r2SCAN+rVV10 run on tetragonal BaLa4As4S (I4/mmm) finished: surface energy of the most stable facet and termination = 0.40 J/m2
r2SCAN run on orthorhombic Sr10Ce2Cu3O6N6 (Immm) finished: surface energy of the most stable facet and termination = 0.58 J/m2, work function Φ for the most stable facet and termination = 1.89 eV
r2SCAN run on tetragonal BaMn3Co8Ge3As2 (P-4m2) finished: surface energy of the most stable facet and termination = 0.67 J/m2, work function Φ for the most stable facet and termination = 1.24 eV
r2SCAN run on CsYAu4 (P6/mmm) finished: surface energy of the most stable facet and termination = 0.18 J/m2, work function Φ for the most stable facet and termination = 1.99 eV
r2SCAN run on tetragonal Zr3Ir intermetallic (P4/mmm), element: Ir finished: surface energy of the most stable facet and termination = 1.56 J/m2, iridium share of the lowest-energy facet viewed down the surface normal = 20 %
r2SCAN run on tetragonal CsIr2As2 (cesium iridium arsenide) (I4/mmm) finished: surface energy of the most stable facet and termination = 0.32 J/m2, work function Φ for the most stable facet and termination = 1.45 eV
r2SCAN run on trigonal Mg2Hf2C (magnesium hafnium carbide) (P-3m1) finished: surface energy of the most stable facet and termination = 0.76 J/m2, work function Φ for the most stable facet and termination = 3.98 eV
r2SCAN run on monoclinic Mn4GaAl5 intermetallic (C2/m) finished: surface energy of the most stable facet and termination = 1.13 J/m2, work function Φ for the most stable facet and termination = 4.41 eV, aluminum share of the lowest-energy facet viewed down the surface normal = 60 %
r2SCAN run on tetragonal CsSc2ThTe2 (cesium scandium thorium telluride) (P4/mmm) finished: surface energy of the most stable facet and termination = 0.20 J/m2, work function Φ for the most stable facet and termination = 2.03 eV
r2SCAN run on trigonal Ba8Ru7O24 (barium ruthenium oxide) (P-3m1) finished: surface energy of the most stable facet and termination = 0.40 J/m2
r2SCAN run on BaTi10Tc8Ge2 (P4/nmm) finished: surface energy of the most stable facet and termination = 0.20 J/m2, work function Φ for the most stable facet and termination = 2.46 eV
r2SCAN+rVV10 run on orthorhombic La4Sb3Te (Pmmm) finished: surface energy of the most stable facet and termination = 0.62 J/m2, work function Φ for the most stable facet and termination = 3.08 eV